First-principles data

ordered Mg0.25Zn0.75Se (space group P-43m), Nb incorporated on the Mg sublattice, ordered alloy, elemental reference states for all atomic chemical potentials by rev-vdW-DF2 with HSE06 band edges (remark: not checked against measurements) => defect formation energy at mid-gap 2.92 eV, energetically most favorable charge state, Fermi level halfway between VBM and CBM 1 e
ordered Mg0.5Zn0.5Se (space group P-4m2), Sc incorporated on the Mg sublattice, ordered alloy, elemental reference states for all atomic chemical potentials by rev-vdW-DF2 with HSE06 band edges (remark: not checked against measurements) => defect formation energy at mid-gap -0.59 eV, energetically most favorable charge state, Fermi level halfway between VBM and CBM 1 e
rhombohedral bismuth(III) telluride (space group R-3m), vanadium incorporated on the Bi sublattice, using elemental reference phases for the atomic chemical potentials by DFT-HSE06 (remark: a hybrid suits this metal reservoir poorly; not checked against measurements) => defect formation energy at mid-gap -1.21 eV, energetically most favorable charge state, Fermi level halfway between VBM and CBM -1 e, energy of formation for net charge 0 with the electron chemical potential at the VBM -0.94 eV, energy of formation for net charge -1 with the electron chemical potential at the VBM -0.78 eV
gallium(III) phosphide, Pd incorporated on the Ga sublattice, using elemental reference phases for the atomic chemical potentials by rev-vdW-DF2 with HSE06 band edges (remark: not checked against measurements) => defect formation energy at mid-gap 1.67 eV, energetically most favorable charge state, Fermi level halfway between VBM and CBM -1 e
sphalerite (zinc(II) sulfide), Al incorporated on the Zn sublattice, using elemental reference phases for the atomic chemical potentials by rev-vdW-DF2 with HSE06 band edges (remark: not checked against measurements) => defect formation energy at mid-gap -0.62 eV, energetically most favorable charge state, Fermi level halfway between VBM and CBM 1 e
cubic perovskite strontium titanium oxide, Rh incorporated on the Ti sublattice, using elemental reference phases for the atomic chemical potentials by rev-vdW-DF2 with HSE06 band edges (remark: not checked against measurements) => defect formation energy at mid-gap 7.48 eV, energetically most favorable charge state, Fermi level halfway between VBM and CBM -1 e
ordered Ga0.5Al0.5Sb (space group P-4m2), Fe incorporated on the Al sublattice, ordered alloy, elemental reference states for all atomic chemical potentials by DFT-HSE06 (remark: a hybrid suits this metal reservoir poorly; not checked against measurements) => defect formation energy at mid-gap 1.07 eV, energetically most favorable charge state, Fermi level halfway between VBM and CBM -1 e, energy of formation for net charge 0 with the electron chemical potential at the VBM 1.50 eV, energy of formation for net charge -1 with the electron chemical potential at the VBM 1.62 eV
ordered In0.25Al0.75As (space group P-43m), Be incorporated on the Al sublattice, ordered alloy, elemental reference states for all atomic chemical potentials by r²SCAN with HSE06 band edges (remark: not checked against measurements) => defect formation energy at mid-gap 0.84 eV, energetically most favorable charge state, Fermi level halfway between VBM and CBM -1 e
YAG (Y3Al5O12) (space group Ia-3d), Ce on Al's site, on the 16a site with 6 O neighbours at a mean 1.92 Å, with the pure elements as reservoirs by DFT-HSE06 (remark: a hybrid suits this metal reservoir poorly; not checked against measurements) => defect formation energy at mid-gap 0.10 eV, energetically most favorable charge state, Fermi level halfway between VBM and CBM 1 e, energy of formation for net charge +1 with the electron chemical potential at the VBM -3.04 eV, energy of formation for net charge 0 with the electron chemical potential at the VBM 0.71 eV, energy of formation for net charge -1 with the electron chemical potential at the VBM 6.89 eV
zinc-blende CdTe (space group F-43m), interstitial Si, with the pure elements as reservoirs by r²SCAN+rVV10 with HSE06 band edges (remark: a lower state may be missing; not checked against measurements) => defect formation energy at mid-gap 2.79 eV, energetically most favorable charge state, Fermi level halfway between VBM and CBM 2 e
galena (PbS) (space group Fm-3m), Li on Pb's site, with the pure elements as reservoirs by DFT-HSE06 (remark: not checked against measurements) => defect formation energy at mid-gap -1.15 eV, energetically most favorable charge state, Fermi level halfway between VBM and CBM -1 e, energy of formation for net charge -1 with the electron chemical potential at the VBM -0.75 eV
GaAl3P4 (space group P-43m), vanadium (V, which isn't a vacancy) on Al's site, an ordered alloy, with the pure elements as reservoirs by DFT-HSE06 (remark: a hybrid suits this metal reservoir poorly; not checked against measurements) => defect formation energy at mid-gap 0.64 eV, energetically most favorable charge state, Fermi level halfway between VBM and CBM 0.00 e, energy of formation for net charge +1 with the electron chemical potential at the VBM 0.62 eV, energy of formation for net charge 0 with the electron chemical potential at the VBM 0.64 eV, energy of formation for net charge -1 with the electron chemical potential at the VBM 2.60 eV
zircon-type hafnium orthosilicate, N incorporated on the O sublattice, using elemental reference phases for the atomic chemical potentials by DFT-HSE06 (remark: not checked against measurements) => defect formation energy at mid-gap 4.36 eV, energetically most favorable charge state, Fermi level halfway between VBM and CBM -1 e, energy of formation for net charge +4 with the electron chemical potential at the VBM -0.69 eV, energy of formation for net charge 0 with the electron chemical potential at the VBM 5.39 eV, energy of formation for net charge -1 with the electron chemical potential at the VBM 7.98 eV
rhombohedral BaTiO3 (space group R3m), Pb on Ti's site, with the pure elements as reservoirs by rev-vdW-DF2 with HSE06 band edges (remark: not checked against measurements) => defect formation energy at mid-gap 7.66 eV, energetically most favorable charge state, Fermi level halfway between VBM and CBM 0.00 e
ordered AlSb0.125As0.875 (space group F-43m), interstitial Pd atom, ordered alloy, elemental reference states for all atomic chemical potentials by DFT-HSE06 (remark: a lower state may be missing; a hybrid suits this metal reservoir poorly; not checked against measurements) => defect formation energy at mid-gap 0.35 eV, energetically most favorable charge state, Fermi level halfway between VBM and CBM 0.00 e, energy of formation for net charge +1 with the electron chemical potential at the VBM 0.20 eV, energy of formation for net charge 0 with the electron chemical potential at the VBM 0.35 eV
ordered ZnSe0.25S0.75 (space group P-43m), interstitial Li atom, ordered alloy, elemental reference states for all atomic chemical potentials by r²SCAN with HSE06 band edges (remark: a lower state may be missing; not checked against measurements) => defect formation energy at mid-gap -0.86 eV, energetically most favorable charge state, Fermi level halfway between VBM and CBM 1 e